Computed values

ZnInGaO4 [R3m], interstitial Na by r²SCAN with HSE06 band edges -> (0/+) donor level below the conduction band 0.03 eV
triclinic Cs<sub>2</sub>NiN<sub>4</sub>O<sub>12</sub> [P-1], (01-1) face, top layer O, then O and 2 Cs by r²SCAN+U -> energy of occupied surface states above the valence band maximum 0.11 eV, isotropic surface stress f (tensile positive) 0.1 N/m
polar orthorhombic HfO<sub>2</sub> [Pca2<sub>1</sub>], Fe<sub>Hf</sub> defect by r²SCAN with HSE06 band edges -> spectral width of the emission at T = 300 K (h⁺ capture, initial q = -2) 0.61 eV
orthorhombic SrLiSb [Pnma], (101) face, top layer Li, then Sb, from the bulk band edges by r²SCAN+rVV10 -> CBM depth below vacuum 2.8 eV